Calculated properties

BaSrSnBiO6 (F-43m) was studied in r²SCAN (remark: doubtful: the cell and its end members may not have kept one structure), where its energy relative to the composition-weighted average of Ba2SnBiO6 and Sr2SnBiO6 in their Fm-3m forms equals 2.612 meV/atom.